Calculations on BeZn3Se4 in Pm (+1.6% isotropic strain within the (010) plane) with r²SCAN (remark: without LO-TO splitting) yield an ω_max(Γ) of 450 1/cm.
Calculations on Cs4PdPtH4 in Cmmm with PBEsol yield an electron effective mass of 0.38 m₀.
With PET-MAD-S 1.6+D3(BJ) (machine-learned potential), we obtain for Ga9NAs8 in P31m (+2.4% isotropic strain within the (10-10) plane) a lowest zone-centre optic mode frequency (negative when imaginary) of 60.19 1/cm.
With rev-vdW-DF2, we obtain for Cu7Ag in Fm-3m an enthalpy of formation of 0.05 eV per atom.
With PET-MAD-S 1.6 (machine-learned potential), we obtain for LiYRhBi in F-43m a lowest zone-centre optic mode frequency (negative when imaginary) of 101.4 1/cm.
With LDA, we obtain for RuCo2Ag in P3m1 (6 GPa) a magnetic moment of 0.69 μB per atom.
Calculations on BaFeRhP2 in I-4m2 with MACE-MPA-0 (machine-learned potential) (remark: without LO-TO splitting) yield an ω_max(Γ) of 327 1/cm.
Calculations on W2GaC in P6_3/mmc (4.5 GPa) with MACE-MPA-0 (machine-learned potential) yield an atomic volume of 12.8 Å³/atom.